mBEEF predicts that the orthorhombic HfSn2GeO8 (010) surface in Immm, no. 71 (10.0 Å thin film) has an ionization energy of 7.34 eV.
r²SCAN predicts that the monoclinic cobalt phosphoselenide (100) surface in P2_1/c, no. 14 (16.6 Å thin film) has an ionization energy of 5.07 eV.
r²SCAN predicts that the orthorhombic In5PAs2Sb2 (100) surface in Imm2, no. 44 (6.6 Å thin film) has an ionization energy of 5.04 eV.
PBEsol gives the monoclinic niobium(IV) oxide (001) surface in P2_1/c, no. 14 (10.1 Å thin film) an ionization energy of 4.66 eV.
HSE12 predicts that the monoclinic TlZnCl3 (001) surface in C2/m, no. 12 (19.4 Å thin film) (remark: doubtful: the cell may not be fully relaxed) has an ionization energy of 8.04 eV.
r2SCAN+D3(BJ)-ATM gives a nanosheet of NbS2Br2 an ionization energy of 5.89 eV.
r²SCAN gives the (010) surface of Cu2HgGeS3Se in Cm (3.9 Å film) an ionization energy of 5.98 eV.
r2SCAN+SOC gives the monoclinic lanthanum yttrium sulfide (001) surface in P2_1/m, no. 11 (15.6 Å thin film) an ionization energy of 6.03 eV.
HSE12 gives a sheet of PdGeS3 in Cmc21 (2 layers) an ionization energy of 6.53 eV.
r²SCAN predicts that the trigonal tristrontium dibismuthide (11-20) surface in P-3m1, no. 164 (5.6 Å thin film) has an ionization energy of 3.38 eV.
r2SCAN+SOC gives the (010) surface of Ga2PAs in P21/m (5.9 Å film) an ionization energy of 5.07 eV.
HSE12 gives the tetragonal Mg2Zn3S4Se (100) surface in I-4m2, no. 119 (3.9 Å thin film) an ionization energy of 7.04 eV.